{"compound": "wurtzite GaN", "space_group": "P63mc", "system": "Ge on Ga's site, charge +1", "method": "DFT-PBEsol", "nearest-neighbor Ge–N distance (4 N atoms) [Å]": 1.90, "spring constant along the Ge–N axis for each of the 4 nearest N atoms [eV/Å²]": 11.2}
{"compound": "dissociative attachment of a free electron to SeHBr (gas phase, products SeH⁻ and Br)", "method": "ωB97M-V//ωB97X-D3(BJ)", "remark": "not checked against measurements", "thermodynamic threshold energy at 0 K [eV]": -0.08}
{"compound": "substitutional F at the O site in a-InGaZnO with In:Ga:Zn = 2:1:2", "system": "at an O site originally bonded to Ga at 1.90 Å, In at 2.04 Å, In at 2.11 Å", "method": "DD-PBE0", "remark": "a learned potential made the glass; not checked against measurements; one site in one model", "reaction energy for filling the oxygen vacancy with ½F2 (charge state 0 → +1, Fermi level at the CBM, negative if favorable) [eV]": -3.71, "reaction energy for filling the oxygen vacancy with ½F2 (charge state +2 → +1, Fermi level at the CBM, negative if favorable) [eV]": -4.14}
{"compound": "SiO2/4H-SiC (polar faces, model 3)", "system": "Si dangling bond (backed by three C) (charge -1; 0.4 Å into the 4H-SiC from the interface at the Si face (0001) of 4H-SiC; nearest its centre are Si at 0.0 Å, C at 2.0 Å and C at 2.0 Å) in a stack", "method": "PBEsol on HSE06 geometries", "remark": "atoms' shifts narrowly missed their lab check; one small model of the interface", "initial-state Si 2p XPS shift produced by the defect at a single atomic site 0.0 Å from its center [eV]": -1.56, "defect-induced initial-state C 1s binding-energy shift averaged over 3 atoms 2.0 Å from the defect center [eV]": -0.75, "initial-state Si 2p XPS shift produced by the defect at a single atomic site 3.0 Å from its center [eV]": -0.55, "defect-induced initial-state Si 2p binding-energy shift averaged over 3 atoms 3.1 Å from the defect center [eV]": -0.53, "initial-state Si 2p XPS shift produced by the defect at a single atomic site 3.2 Å from its center [eV]": -0.52, "initial-state O 1s XPS shift produced by the defect at a single atomic site 3.2 Å from its center [eV]": -0.50}
{"compound": "c-CeO2(100) (fluorite, Fm-3m, free-standing slab, 6 cation layers)", "system": "with 2 H2O taken up on each face per 29 Å² cell", "method": "one-shot HSE06 on r2SCAN+rVV10 orbitals and geometries", "remark": "not checked against measurements; sensitive to the arrangement of H", "shift in bulk-based ionization potential from the bare-slab value (averaged over both surfaces) [eV]": -1.28}
{"compound": "zirconium nitride", "space_group": "#225", "system": "freestanding 0.66 nm thick membrane with (111) surface orientation, made, 5 atomic layers, both faces Zr-terminated", "method": "DFT-r2SCAN", "remark": "magnetic here, unlike the bulk, perhaps spuriously", "max. site magnetic moment [Bohr magnetons]": 0.42, "lowest site magnetic moment (largest moment taken as positive) [Bohr magnetons]": -0.06, "Σμ_i over all atoms in the 5-atom cell [Bohr magnetons]": 0.80}
{"compound": "HBr on fluorinated m-HfO2(001) (7.6 bridging F/nm²)", "system": "coverage 0.95 per nm², intact", "method": "r2SCAN+rVV10", "remark": "one of several forms of this termination; the surface is metastable, as it has a lower form; at best metastable, as a reacted form is lower in r2SCAN+rVV10", "adsorbate charge state from Bader charge analysis (net charge, electron gain negative) [e]": 0.07, "vacuum-level change caused by the adsorbate [eV]": -0.39}
{"compound": "gas-phase formation of SiH2ICH2CH3 and Zn(C2H5)I from SiH2I2 and Zn(C2H5)2 via ligand exchange", "method": "transition-state theory with Eckart tunneling on ωB97M-V//ωB97X-D3(BJ)", "remark": "not checked against measurements", "log10 of the ratio of reaction rate to collision rate at 100 °C in the high-pressure limit": -15.7, "log10 of the ratio of reaction rate to collision rate at 200 °C in the high-pressure limit": -13.8, "log10 of the ratio of reaction rate to collision rate at 300 °C in the high-pressure limit": -12.5, "log10 of the ratio of reaction rate to collision rate at 400 °C in the high-pressure limit": -11.6}